Calculated properties

Compound; Space group; Case; Theory; Result; experiment
tetragonal LaPt4Si4Y; P4mm; -; DFT (PBE); E_form -1.08 eV per atom; -
SrCu2O2; I41/amd; +1% biaxial strain in the (110) plane; DFT (PBE); volume per atom 15.3 Å^3/atom; -
tetragonal tungsten(VI) sulfide; P4/ncc; -; DFT (PBEsol); volume per atom 24.1 Å^3/atom; -
orthorhombic AlAs2In2Sb; Imm2; -; DFT (PBEsol); distance from Sb to its farthest first-shell neighbor 2.776 Å; -
antifluorite Li2Te; Fm-3m; at 2 GPa; RPBE; hole conductivity effective mass (directional harmonic mean) 0.470 mₑ; -
tetragonal NbO4S2Sr2Zr; I4/m; -; MACE-MPA-0 (machine-learned potential); E_form -2.55 eV per atom; -
3C-carborundum; -; -; r2SCAN meta-GGA; E_form -0.36 eV per atom; formation enthalpy = -62.7 kJ/mol (3C, 298 K)
rhombohedral Al10NbTi; R-3; -; r2SCAN meta-GGA; E_form -0.24 eV per atom; -